crystal; system; functional; remark; result
amorphous SiO2 with 4.1 OH/nm²; "methoxo(methyl)bis(methylcyclopentadienyl)hafnium adsorbed on a full inhibitor layer of butylphosphonic acid (bound by BuPO3H2 + OH* → PC4H10O3* + H2O; 3.4 per nm²), less one molecule per cell,, 1.45 nm² cell"; transition-state theory on rev-vdW-DF2//r²SCAN+rVV10; "not checked against measurements; a better pose may have been missed; one patch of a glass that a learned potential made; the slab has a lower form; with estimated vibrations"; "Arrhenius activation energy of molecular desorption (250 °C) 0.73 eV; log10 of the rate constant of molecular desorption in s⁻¹ (150 °C) 10.1; log10 of the rate constant of molecular desorption in s⁻¹ (250 °C) 11.8; log10 of the rate constant of molecular desorption in s⁻¹ (350 °C) 12.9"
a-InGaZnO4 with interstitial O; at a site where it rests at charge 0 as a peroxide ion, with O bonded to Ga at 1.99 Å, Zn at 2.06 Å, In at 2.30 Å, and O bonded to Zn at 1.99 Å, Zn at 2.20 Å; HISS; "a learned potential made the glass; not checked against measurements, and a related check on crystals missed; one site in one model"; "transition level below conduction band (0/-2) 1.75 eV; transition level above valence band (0/-2) 1.52 eV"